According to DD-PBE0 on HSE06 geometries, the B-F pair (B(Ga)–F(N)) in wurtzite gallium nitride (P6₃mc, hexagonal) (charge +1, spin 1/2, about C1 symmetry, nucleus: Ga with 4 N at 1.93 to 1.96 Å, 3.15 Å from the atom with the most spin) (remark: this charge is never the stable one; the isotropic part lacks core polarization) has a ⁶⁹Ga isotropic hyperfine coupling of 91.5 MHz and a dipolar hyperfine coupling T(⁶⁹Ga) (A∥ = A_iso + 2T) of 3.54 MHz.
According to HSE06, F on O's site next to Li on Ga's site in beta-Ga2O3 (C2/m) (charge +1, spin 1, on the Ga site with 4 O at a mean 1.84 Å and the O site with 3 Ga at a mean 1.91 Å, about Cs symmetry, nucleus: Ga with 4 O at 1.83 to 1.86 Å, 3.27 Å from the atom with the most spin) (remark: the isotropic part lacks core polarization) has a ⁶⁹Ga isotropic hyperfine coupling of -18.8 MHz and a dipolar hyperfine coupling T(⁶⁹Ga) (A∥ = A_iso + 2T) of 0.41 MHz.